When La$_2$Ir$_2$Cu (C2/c) is calculated with DFT (r2SCAN), the Fermi-level density of states is 0.57 per eV per atom.

When La$_4$PdSn$_8$ (Pmm2) is calculated with DFT (r2SCAN), the average Bader volume of La is 24.3 Å3, the average Bader volume of Pd is 22.7 Å3 and the average Bader volume of Sn is 31.6 Å3.

We ran r2SCAN+U on Ac4MgCr3O12 (P-1) and found that its total spin magnetization with SOC is 2.00 μB per formula unit.

When Ho$_5$Co$_2$Bi (I4/mcm) is calculated with DFT (r2SCAN), the Ho 5d partial density of states at the Fermi level per eV per Ho atom is 0.58, the Co 3d partial density of states at the Fermi level per eV per Co atom is 0.47, the Bi 6s partial density of states at the Fermi level per eV per Bi atom is 0.010 and the Bi 6p partial density of states at the Fermi level per eV per Bi atom is 0.15.

When RaAu$_2$F$_{12}$ (P$\bar{4}$m2) is calculated with r2SCAN+rVV10 shifted to the HSE06 gap, the refractive index at 589 nm (E ⊥ c) is 1.73 and the n (E ∥ c, λ = 589 nm) is 1.72.

When MgIn$_{14}$Sn (Amm2) is calculated with DFT (r2SCAN), the enthalpy of formation is 0.00 eV atom⁻¹.

When Na$_2$NbF$_7$ (sodium heptafluoroniobate) (C2/c) is calculated with hybrid DFT (HSE06), the calculated band gap E$_g$ is 6.97 eV.

When TlCeNiF$_6$ (P$\bar{3}$1c) is calculated with r2SCAN+U, the splitting between the lowest CB and the next like-spin CB is 0.00 eV, the energy of the opposite-spin conduction band minimum above the CBM is 0.04 eV, the m$_{dh}$* is 35 m_e, the effective density of states at the valence band edge at 300 K is 5.1e+21 per cm³, the splitting between the top valence band and the next same-spin band is 0.00 eV and the ΔE to VB top of opposite spin is 2.66 eV.

When Sr$_6$Rh$_2$Au (P$\bar{3}$1m) is calculated with DFT (r2SCAN), the electronic density of states N(E$_F$) with SO coupling is 0.60 per eV per atom.

We ran r2SCAN+rVV10 on Mg2PbBi2 (P-3m1) and found that its electron mass m* in the basal (ab) plane is 0.068 m_e and its electron effective mass along the c axis is 1.0 m_e.

We ran hybrid DFT (HSE06) on IrAsS (Pmn21) and found that its calculated band gap E$_g$ is 1.73 eV.

When TaNb$_2$Co$_9$ (R$\bar{3}$m) is calculated with DFT (r2SCAN) (remark: metallic, and in good metals electrons carry most of the heat), the Pugh's ratio B/G is 3.56, the speed of sound (longitudinal) is 5.65 km/s, the sound velocity v$_T$ (shear mode) is 2.55 km/s, the average sound speed v$_{avg}$ is 2.88 km/s, the Debye temperature is 376 K and the minimum lattice thermal conductivity κ$_{min}$ is 1.2 W/m·K.

When TiW3(PO4)6 (P1) is calculated with hybrid DFT (HSE06), the magnitude of the largest W magnetic moment within atomic spheres is 0.91 Bohr magnetons.

We ran r2SCAN+rVV10 on Rb3InI4 (Cmmm) and found that its effective hole mass along the crystallographic c axis is 3.6 m_e, its hole effective mass along [010] is 4.0 m_e and its m*$_h$,a is 5.4 m_e.

We ran DFT (r2SCAN) on Hf3AuC2 (P63/mmc) and found that its enthalpy of formation is -0.91 eV atom⁻¹.

When C$_6$H$_6$BClO$_2$ (P2$_1$/c) is calculated with r2SCAN+rVV10, the ⟨q$_{Bader}$⟩(C) is -0.12 e, the ⟨q$_{Bader}$⟩(H) is 0.26 e, the ⟨q$_{Bader}$⟩(B) is 2.30 e, the ⟨q$_{Bader}$⟩(O) is -1.46 e and the ⟨q$_{Bader}$⟩(Cl) is -0.25 e.